When CdHg2Se2Te(110) (#36) (19.8 Å thick film) is calculated with PBEsol+D3(BJ), the electron affinity (EA) is 4.89 eV.